1. Fm-3m Au(100) on P4/nmm Bi2OS2(001): r2SCAN+rVV10 (remark: this method failed a lab check: work of separation) interfacial work of separation 0.957 J/m^2